Simulation summary

* MnZnTeO6 (#149): DFT (r2SCAN) net magnetic moment μ 0.0 μB per atom
* Ga7Cs3Ge6As4 (1 1 1) surface (#216): r2SCAN+rVV10 specific surface energy 0.6 J/m²